First-principles data

Within r²SCAN, TmMn2Ge2 in #139 is found to have an elastic modulus c11 of 151 GPa, an elastic modulus c12 of 54.6 GPa, an elastic modulus c13 of 52.4 GPa, an elastic modulus c33 of 163 GPa, an elastic modulus c44 of 45.4 GPa and an elastic modulus c66 of 47.0 GPa.

Within r²SCAN, Pt14CuGe in Cmmm is found to have an average Bader volume of Pt of 15.8 Å^3, an average Bader volume of Cu of 10.1 Å^3 and an average Bader volume of Ge of 11.8 Å^3.

Ba2SrAl2Si2 in Immm was studied in r²SCAN, where its magnitude of the Sr quadrupole coupling constant equals 18.9 MHz, its highest nuclear quadrupole resonance frequency of strontium equals 2.89 MHz, its electric field gradient Vzz at Al equals 1.54 ×10²¹ V/m², its Al-site field-gradient asymmetry parameter equals 0.83, its magnitude of the Al quadrupole coupling constant equals 5.46 MHz and its highest nuclear quadrupole resonance frequency of aluminum equals 1.48 MHz.

Within r²SCAN, Rh3Ir in P4/mmm is found to have an absorptive part of the interband relative permittivity at 3 eV of 16 and an absorptive part of the interband relative permittivity at 5 eV of 3.8.

BaFe2AmO5 in P4/mmm was studied in r2SCAN+U, where its net magnetization equals 0.00 μB per atom.

ScTaRu2 in #51 was studied in r²SCAN, where its absorptive part of the interband relative permittivity at 3 eV equals 21 and its absorptive part of the interband relative permittivity at 5 eV equals 16.

BaLaCu10 in Pmmm was studied in r²SCAN, where its electric field gradient Vzz at Ba equals 16.1 ×10²¹ V/m², its Ba-site field-gradient asymmetry parameter equals 0.09, its magnitude of the Ba quadrupole coupling constant equals 91.8 MHz, its highest nuclear quadrupole resonance frequency of barium equals 46.0 MHz, its electric field gradient Vzz at La equals 12.9 ×10²¹ V/m² and its La-site field-gradient asymmetry parameter equals 0.08.

Within r2SCAN+rVV10, Sm(NO3)3·6H2O in P-1 is found to have an elastic shear modulus of 6.9 GPa, a Young's modulus of 18.7 GPa, a Poisson's ratio σ of 0.36, a density of 2.52 g/cm³, a bulk modulus of 19.9 GPa and an elastic anisotropy index Aᵁ of 3.0. Experimentally, it has a density of 2.375 g/cm³.

C3H14Cl5N in #9 was studied in r2SCAN+rVV10 shifted to the HSE06 gap, where its long-wavelength refractive index equals 1.59, its optical dielectric constant equals 2.52, its RI at 589 nm equals 1.60, its zero-frequency electronic birefringence Δn(0) equals 0.013, its birefringence Δn at 589 nm equals 0.014 and its Abbe's number equals 55.

Within r2SCAN+rVV10, Rb2S3 (rubidium trisulfide) in #36 is found to have a heat of formation of -0.98 eV per atom.

FeBr2F2 in #65 was studied in r2SCAN+U+rVV10, where its average Bader volume of Fe equals 8.3 Å^3, its average Bader volume of Br equals 31.5 Å^3 and its average Bader volume of F equals 14.2 Å^3.

C24H26N2O14Zn2 in #2 was studied in r2SCAN+rVV10, where its elastic modulus c44 equals 10.5 GPa, its elastic modulus c55 equals 20.7 GPa, its elastic modulus c66 equals 8.7 GPa, its elastic modulus c14 equals 0.0 GPa, its elastic modulus c15 equals -4.1 GPa and its elastic modulus c16 equals -2.0 GPa.

Within r²SCAN, PdPt6B3 in #1 is found to have an ε1 at 633 nm of -1.1 and an imaginary part of the dielectric function at 633 nm of 22.

Cu3(PO4)2 (copper(II) phosphate) in #14 was studied in r2SCAN+U, where its shortest P–O distance equals 1.51 angstrom and its shortest Cu–O distance equals 1.94 angstrom.

Within r2SCAN+U, Ra2Ce2O5 in #55 is found to have a shortest Ce–O distance of 2.23 angstrom and a shortest Ra–O distance of 2.71 angstrom.

Within r²SCAN, La2Co5B4 in Fmmm is found to have a shortest Co–B distance of 2.01 angstrom and a shortest La–B distance of 2.91 angstrom.